Sr3TiO5 [C2, monoclinic]
functional: derived from the RPA on formation and cohesion (on PBEsol's orbitals)
RPA-calculated energy of formation per atom of oxygen: -5.73 eV